With a mean-field microkinetic model on RPBE//rev-vdW-DF2 (worse than guessing on published processes), we obtain for molybdenum thermal ALD on the Mo(321) surface by alternating MoCl₅ and NH₃ pulses (doses: 10 Pa for 2 s then 100 Pa for 10 s, with 5 s purges) (remark: this model missed its lab check; every site acts as a step edge in the model; saturation is unsure, as dense layers rebuild the surface; no growth of Mo, with solid MoCl2 favoured; that may be false, as this functional puts deposition too far uphill) a net per-cycle Mo growth at 100 °C of 0.00 atoms/nm² and a net per-cycle Mo growth at 200 °C of 0.00 atoms/nm².